Computed values

Calculations on ScMgInGa (space group Pmmm) with r2SCAN yield a mean Bader charge on scandium atoms of 1.34 e, a mean Bader charge on magnesium atoms of 1.45 e, a mean Bader charge on indium atoms of -1.37 e and a mean Bader charge on gallium atoms of -1.42 e.